First-principles data

boron nitride (F-43m, No. 216), Cr-for-B substitution (Cr_B), charge +1, spin 1, about Td symmetry, nucleus: B with 4 N at 1.56 to 1.57 Å, 3.62 Å from the atom with the most spin, mean of 6 alike; HSE06; ¹¹B quadrupolar coupling constant C_Q: -0.12 MHz; Voronoi spin population of the atom: 0.000 electrons